When the gas-phase insertion WF6 + GeH2 → W(GeH2F)F5 is calculated with ωB97X-D3(BJ), the internuclear separation of the reacting W–F bond in the first reactant is 1.84 Å, the first-reactant Mayer bond order for the W–F bond that undergoes reaction is 1.09 and the q(W) (Hirshfeld, reactant 1) is 0.99 e.